First-principles data

At the HSE06+D3(BJ) level, monoclinic SnPtS2Se2 (space group Pm, #6) (lattice fixed to that of TiPtS2Se2) shows a theoretical band gap of 1.09 eV. At the r²SCAN+rVV10 level, monoclinic Ti4Se3Te5 (space group Cm, #8) (lattice fixed to that of Mo4Se3Te5) shows a theoretical band gap of 0.00 eV. According to PBE0, trigonal GaB2P2Sb (space group P3m1, #156) has a theoretical band gap of 1.55 eV. At the DFT-HSE06 level, monoclinic Ag2CdSiS3Te (space group Cm, #8) (+2.4% (001) biaxial strain, out-of-plane dimension fixed) shows a theoretical band gap of 1.44 eV. At the DFT-HSE06 level, orthorhombic Ga2SbPAs2 (space group Imm2, #44) shows a theoretical band gap of 0.00 eV. According to DFT-HSE06, MgCd2ZnTe4 (space group Pmm2) has a theoretical band gap of 2.01 eV. At the vdW-DF-C09 level, Ag8Sn2Sb (space group C2/m) shows a theoretical band gap of 0.00 eV. According to DFT-PBEsol, cubic MgS (space group F-43m, #216) has a theoretical band gap of 3.33 eV. According to DFT-HSE06, trigonal Pb3Hg5S8 (space group P3m1, #156) has a theoretical band gap of 0.91 eV. According to DFT-r2SCAN, trigonal CsPdO6Br (space group P312, #149) has a theoretical band gap of 1.82 eV. At the r²SCAN+D3(BJ) level, triclinic C13H17I2N5O2Pt (space group P-1, #2) shows a theoretical band gap of 2.07 eV. According to DFT-PBEsol, tetragonal CrAl3 (space group I4/mmm, #139) (remark: not the ground state) has a theoretical band gap of 0.00 eV. According to DFT (LDA), half-Heusler YNiSb (+1.6% (001) biaxial strain) has a theoretical band gap of 0.19 eV. At the DFT-HSE06 level, orthorhombic Mn2Al3Ga3 (space group C222, #21) (-1.2% (001) biaxial strain) shows a theoretical band gap of 0.00 eV. According to B1WC, PbTi3O7 (space group P21/m) (+1.5% uniaxial strain along [010]) has a theoretical band gap of 3.25 eV. At the BLYP level, tetragonal Cu3AgIn5 (space group I-4m2, #119) ([001]–[100] shear strain: +1.5%) shows a theoretical band gap of 0.00 eV.